First-principles data

[LDA] AgInAsI in R3m: lattice constant a = 4.300 Å, lattice constant c = 22.21 Å, density = 5.945 g/cm³, mean distance to the nearest neighbour = 2.579 Å, shortest distance between two atoms = 2.466 Å
[PBE+D3(BJ)] ordered GaSe0.25S0.75 in P3m1, substitutional germanium on the gallium site (site 2 of 4), 1 in 16: lattice constant a = 3.667 Å, lattice constant c = 15.57 Å, mean distance from the doped site to its 4 nearest neighbours = 2.461 Å, change in volume per atom = 0.662 %